First-principles data

At the r²SCAN level, CuPd2Pt [Cmmm] shows a cell parameter a of 5.392 Å, a b-axis lattice constant of 7.728 Å, a unit-cell edge length c of 2.736 Å, a crystallographic density D_x of 13.73 g/cm³ and an average distance from each atom to its closest neighbor of 2.696 Å.